Computed values

zinc-blende GaP [F-43m], Si on Ga's site next to Zn on Ga's site, charge 0, Cs symmetry, local vibrational mode: the 2nd highest of 3 by r²SCAN -> ²⁸Si→³⁰Si isotope shift of the harmonic frequency for the defect's Si atom -8.1 cm^-1
zinc blende gallium(III) arsenide, nearest-neighbor C_As–Li_i pair, charge 0, C3v symmetry, local vibrational mode: the 3rd highest of 4, 2-fold degenerate by r²SCAN -> isotope shift Δω of the harmonic mode frequency for the ⁶Li defect relative to the ⁷Li defect 29.1 cm^-1